formula, space group, system, theory, average DOS within approximately ±0.4 eV of the Fermi level [states/eV per atom]
CaTi2O4, #63, "sodium substitutional on titanium, with 25% sodium", LDA, 0.103